DFT results

1. the reaction Al(CH3)2* + ScCl3* → Al(CH3)2Cl* + ScCl2* on Al/Sc-terminated Al3Sc(111): harmonic transition-state theory on rev-vdW-DF2 (remark: this method missed its lab check on barriers; the saddle is only one stage's, and another may be higher; DFT didn't follow the whole path) common logarithm of the rate constant of the forward reaction in s⁻¹ per site, at 200 °C and unit coverages 1.0, common logarithm of the rate constant of the forward reaction in s⁻¹ per site, at 300 °C and unit coverages 2.9, common logarithm of the rate constant of the forward reaction in s⁻¹ per site, at 400 °C and unit coverages 4.3, log10 of the backward rate constant in site⁻¹ s⁻¹ at 300 °C and unit coverages 9.8